Calculations on a (110)-oriented surface of L12 Cu3Zn (CuZn-terminated, with 2 Cu beneath) with r2SCAN yield a vacuum work function of 4.09 eV.